DFT results

| formula | space group | system | method | remark | result |
|---|---|---|---|---|---|
| Ag3As11 | Cm | +2% biaxial strain in the (001) plane, other dimensions held | HSE06 | - | calculated band gap 0.88 eV |
| NaAlZrO4 | I-4 | - | r²SCAN | - | calculated band gap 4.80 eV |
| Sc2CuSn | P4/mmm | - | SevenNet-0 (machine-learned potential) | doubtful: it relaxed to a cell whose proportions differ from the given one's by over 8% | lowest optical phonon at the zone centre (negative if imaginary) 58.88 cm⁻¹ |
| MgSnO3 | P21/m | -1.6% uniaxial strain along [010] | PBEsol | without LO-TO splitting | highest zone-center phonon frequency 700 cm-1 |